First-principles data

Calculations on hcp Cu (biaxial ε∥ = +2%, (0001) plane) with EAM (force field) yield a min. optical phonon freq. at Γ (imag. as negative) of 118.8 1/cm. With GFN1-xTB (tight binding), we obtain for ordered Si₀.₃₇₅Ge₀.₆₂₅ (Pmm2) (biaxial ε∥ = +1.5%, (100) plane) a min. optical phonon freq. at Γ (imag. as negative) of 68.98 1/cm. With MACE-MPA-0 (machine-learned potential), we obtain for LaScO3 (Pmm2) a min. optical phonon freq. at Γ (imag. as negative) of 107.2 1/cm. With PBEsol, we obtain for LaSi2 (P6/mmm) a min. optical phonon freq. at Γ (imag. as negative) of 91.66 1/cm. With PBE+rVV10L, we obtain for zinc-blende Si₀.₅Ge₀.₅ (F-43m) (biaxial ε∥ = +2.4%, (110) plane) a min. optical phonon freq. at Γ (imag. as negative) of 379.2 1/cm. Calculations on B2 AuMg (Pm-3m) (uniaxial strain ε = +1.2% along [001]) with PET-OMat-S (machine-learned potential) yield a min. optical phonon freq. at Γ (imag. as negative) of 186.5 1/cm. Calculations on Cu1 Na1 Se1 (P4/nmm) with PBEsol yield a min. optical phonon freq. at Γ (imag. as negative) of 53.74 1/cm. With PBEsol, we obtain for As1 Br1 Na1 Y1 (P4/mmm) (-3% (001) biaxial strain, out-of-plane dimension fixed) a min. optical phonon freq. at Γ (imag. as negative) of 63.71 1/cm. Calculations on ordered MgS₀.₅Se₀.₂₅Te₀.₂₅ (P3m1) with MACE-MPA-0 (machine-learned potential) yield a min. optical phonon freq. at Γ (imag. as negative) of 37.65 1/cm. With PBEsol, we obtain for ordered AlP₀.₅Sb₀.₅ (R3m) (biaxial ε∥ = +1.6%, (0001) plane) a min. optical phonon freq. at Γ (imag. as negative) of 70.64 1/cm. With LDA, we obtain for Mg2 Ni1 (I4/mcm) a min. optical phonon freq. at Γ (imag. as negative) of -55.19 1/cm. Calculations on tetragonal YC2 (I4/mmm) with PET-OMAD-S (machine-learned potential) yield a min. optical phonon freq. at Γ (imag. as negative) of 313.5 1/cm.